Computed values

compound & space group & theory & largest Pockels coefficient [pm/V] & largest n3r [pm/V] & largest n3r over the permittivity along the field [pm/V] \\
\hline
C4 Cu1 K3 N4 & R3c, #161 & r2SCAN meta-GGA & 1.93 & 7.62 & 1.44 \\